Calculated properties

| Formula | Symmetry | Case | Theory | Result |
|---|---|---|---|---|
| Sr$_2$PdPt$_3$Sb$_4$ | P$\bar{4}$m2 | - | HSE | density of states N(E) averaged over approximately E$_F$ ± 0.4 eV 0.398 states/eV per atom |
| CaCu$_4$Zn$_2$ | I4/mmm | - | r²SCAN | lattice constant a 6.405 Å; c lattice constant 4.979 Å; density 6.912 g/cc; mean distance to the closest neighbouring atom 2.504 Å; min. internuclear distance 2.435 Å |
| Sr$_3$Cu$_2$Ge$_3$(110) surface | Cmcm | 7.9 Å film | r²SCAN+rVV10 | density of states N(E) averaged over approximately E$_F$ ± 0.2 eV 0.734 states/eV per atom |
| VNbO4 | C2/c | - | r²SCAN | net spin moment 0.33 μ_B/atom |